Computed values

Within DFT-PBEsol, the (11-20) surface of Ir3Co4 (space group R-3m) (6.6 Å film) (remark: doubtful) is found to have an electronic density of states near the Fermi level (within about 0.2 eV) of 1.362 states/eV per atom and a spin polarization near E<sub>F</sub> of -17.55 %. Within HISS, trigonal Sr-Ca-Au-Ga compound SrCaAu<sub>2</sub>Ga<sub>2</sub> (11-20) (space group P-3m1, no. 164) (4.6 Å film) (remark: doubtful) is found to have an electronic density of states near the Fermi level (within about 0.2 eV) of 0.518 states/eV per atom.